| crystal | space group | case | functional | result |
|---|---|---|---|---|
| Ca3PF3 | P21/m | - | SevenNet-0 (machine-learned potential) | wavenumber of the lowest-lying optical phonon at the Brillouin zone centre (negative if imaginary) -64.82 cm⁻¹ |
| aluminum niobate (AlNbO4) | I-4m2 | starting from the I-4m2 structure | DFT-PBEsol | wavenumber of the lowest-lying optical phonon at the Brillouin zone centre (negative if imaginary) 168.9 cm⁻¹; mean high-frequency relative permittivity 4.983; direction-averaged n(0) 2.232; birefringence (ne − no) -0.020 |
| Cr3Co4Zn | R-3m | - | DFT-PBEsol | wavenumber of the lowest-lying optical phonon at the Brillouin zone centre (negative if imaginary) 129.0 cm⁻¹ |
| GaZn2Ca3 | P4/mmm | -1% (100) biaxial strain | PET-OMAD-S (machine-learned potential) | wavenumber of the lowest-lying optical phonon at the Brillouin zone centre (negative if imaginary) 84.70 cm⁻¹ |